HfO8TiV2 (Cmm2), -1% biaxial strain in the (010) plane; r²SCAN; magnetic moment 0.17 μB per atom